DFT results

cubic Al5S8 (F-43m, no. 216) | r2SCAN | aluminum 3p occupation number per atom 1.7 | sulfur 3p occupation number per atom 4.7 | normalized first moment of the occupied S 3p projected density of states about EF -2.50 eV
C14H8ClCuN5O4 (Cc) | r²SCAN+rVV10 shifted to the HSE06 gap | threshold energy for direct absorption of 1 per micrometer 3.52 eV | calculated blueshift of the absorption onset from the bandgap 0.04 eV | threshold energy for direct absorption of 10 per micrometer 4.63 eV | direct optical absorption coefficient α at λ = 589 nm 0.00 per μm | theoretical maximum power conversion efficiency of a 0.5 μm thick solar cell from direct absorption 0.9 %
cubic Sr3Pt4Sn4 (I-43m, no. 217) | r2SCAN | Sr-site Vzz -7.39 ×10²¹ V/m² | Sr-site field-gradient asymmetry parameter 0.00 | size of the Sr NMR quadrupolar coupling CQ 54.5 MHz | position of the highest-frequency peak in the strontium NQR spectrum 9.08 MHz | Sn-site Vzz -2.02 ×10²¹ V/m² | Sn-site field-gradient asymmetry parameter 0.00
tetragonal ScPd12Bi3 (P4/mmm, no. 123) | r2SCAN | interband ε2 at 3 eV 14 | interband ε2 at 5 eV 7.3
monoclinic AgTeO3 (P21/c, no. 14) | HSE06 | calculated bandgap 3.0 eV
orthorhombic PoO(SeO3) (Ima2, no. 46) | r2SCAN | cell volume per atom 16 Å^3/atom
orthorhombic BPS4 (P222, no. 16) | r²SCAN+rVV10 | DOS effective mass md* of the conduction band 6.6 m₀ | CB effective density of states at 300 K 4.2e+20 cm⁻³ | gap to the next-higher conduction band 0.03 eV | hole effective mass 1.7 m₀ | valence band DOS mass 2.1 m₀ | 300 K effective density of valence-band states NV 7.4e+19 cm⁻³
monoclinic Li3Sc2PuS6 (C2/m, no. 12) | r²SCAN shifted to the HSE06 gap | calculated blueshift of the absorption onset from the bandgap 0.20 eV | threshold energy for direct absorption of 10 per micrometer 3.05 eV | direct optical absorption coefficient α at λ = 589 nm 0.00 per μm | theoretical maximum power conversion efficiency of a 0.5 μm thick solar cell from direct absorption 14.0 %
monoclinic Ca8Pd2Bi (C2/m, no. 12) | r2SCAN | interband ε2 at 3 eV 5.8 | interband ε2 at 5 eV 4.1
tetragonal Tl2CuMnCl6 (I4/m, no. 87) | HSE06 | calculated min. direct gap 1.81 eV | calculated band-gap energy (incl. SOC) 1.61 eV
cubic Hf3SiO8 (P-43m, no. 215) | r2SCAN | Pugh's ratio B/G 2.55 | P-wave velocity VP 6.47 km s⁻¹ | speed of sound (transverse waves) 3.28 km s⁻¹ | average sound speed v_avg 3.68 km s⁻¹ | θ_Debye 502 K | glass limit of κ_lat 1.5 W/(m K)
orthorhombic La3Ir2Ga2 (Pbcm, no. 57) | r2SCAN | mean Bader effective charge QB of La 1.33 e | mean Bader effective charge QB of Ir -1.57 e | mean Bader effective charge QB of Ga -0.43 e
rhombohedral Mg4Zn2In (R-3m, no. 166) | r2SCAN | interband ε2 at 3 eV 8.0 | interband ε2 at 5 eV 1.3
SrMg2Ag2 (I4/mmm) | r2SCAN | Sr-site Vzz 0.97 ×10²¹ V/m² | Sr-site field-gradient asymmetry parameter 0.00 | size of the Sr NMR quadrupolar coupling CQ 7.18 MHz | position of the highest-frequency peak in the strontium NQR spectrum 1.20 MHz
La2Rh (Cmcm) | r2SCAN | calculated bandgap 0.0 eV
orthorhombic Ba3Ta2S7 (Cmmm, no. 65) | r²SCAN+rVV10 | barium 5p occupation number per atom 6.0 | normalized first moment of the occupied Ba 5p projected density of states about EF -13.96 eV | tantalum 5d occupation number per atom 3.9 | sulfur 3p occupation number per atom 4.9 | normalized first moment of the occupied S 3p projected density of states about EF -3.86 eV
NiFe2V3(PO4)6 (P1) | r²SCAN+U | nickel 3d occupation number per atom 8.2 | Ni 3d-band center vs. VBM (occupied states) -2.62 eV | iron 3d occupation number per atom 6.1 | Fe 3d-band center vs. VBM (occupied states) -3.55 eV | vanadium 3d occupation number per atom 2.9 | V 3d-band center vs. VBM (occupied states) -4.21 eV
Rb2GaPu3O12 (C2/m) | r2SCAN | hole effective mass mh* at 22° to the [101] axis 14 m₀ | mh* (∥ b) 16 m₀
orthorhombic Sr2IrAuIn4 (Amm2, no. 38) | r2SCAN | B0 55 GPa
BaAg2CrS4 (I222) | HSE06 | calculated bandgap 0.6 eV
Al2TeS2 (I41md) | r²SCAN + SOC | r²SCAN bandgap including SOC 3.04 eV
orthorhombic W3Mo (Cmmm, no. 65) | r2SCAN | optical absorption per unit volume of a small spherical particle in water between 400 and 700 nm 9.9 μm²/μm³ | optical absorption per unit volume of a small spherical particle in water between 700 and 1350 nm 5.4 μm²/μm³
monoclinic CsLuCuTe3 (P21/m, no. 11) | r²SCAN+rVV10 | 5d-projected local density of states at the Fermi level per eV per lutetium atom 0.17 | 4f-projected local density of states at the Fermi level per eV per lutetium atom 0.005 | 3d-projected local density of states at the Fermi level per eV per copper atom 0.43 | 5s-projected local density of states at the Fermi level per eV per tellurium atom 0.007 | 5p-projected local density of states at the Fermi level per eV per tellurium atom 0.56
tetragonal AlAsS4 (I-4, no. 82) | r²SCAN+rVV10 | DOS effective mass md* of the conduction band 0.69 m₀ | CB effective density of states at 300 K 1.4e+19 cm⁻³ | gap to the next-higher conduction band 1.80 eV | hole effective mass 1.6 m₀ | valence band DOS mass 4.6 m₀ | 300 K effective density of valence-band states NV 2.5e+20 cm⁻³
monoclinic Na5Mg2Tl4 (P2/m, no. 10) | r2SCAN | plasma frequency 4.54 eV | rms Fermi velocity ⟨v_F²⟩^(1/2) 7.54 ×10⁵ m/s | ρ0λ product 19.4 ×10⁻¹⁶ Ω m² | ħω_p,min 2.97 eV | max. plasma freq. 6.30 eV | ρ × λ (best axis) 10.9 ×10⁻¹⁶ Ω m²
SnIrO4 (Cmmm) | r2SCAN | B0 237 GPa
ZrI2Br (Cmcm) | r²SCAN+rVV10 | mean Bader effective charge QB of Zr 1.74 e | mean Bader effective charge QB of I -0.55 e | mean Bader effective charge QB of Br -0.64 e
Sr3LaMn2Ti2O12 (P1) | r²SCAN+U | lanthanum 5d occupation number per atom 1.1 | La 5d-band center vs. VBM (occupied states) -3.55 eV | lanthanum 4f occupation number per atom 0.2 | La 4f-band center vs. VBM (occupied states) -2.56 eV | manganese 3d occupation number per atom 4.8 | Mn 3d-band center vs. VBM (occupied states) -4.27 eV
rhombohedral ZnSnF6 (R-3, no. 148) | r2SCAN | mean Bader effective charge QB of Zn 1.57 e | mean Bader effective charge QB of Sn 2.87 e | mean Bader effective charge QB of F -0.74 e
monoclinic In2Sn2S3 (C2/c, no. 15) | HSE06 | calculated band-gap energy (incl. SOC) 0.00 eV
monoclinic KCuSe3 (C2/c, no. 15) | r²SCAN+rVV10 | mean ε2 over 800–2500 nm (interband only, no Drude term) 16
monoclinic HgAsBr (P21/m, no. 11) | r²SCAN+rVV10 | calculated bandgap 1.4 eV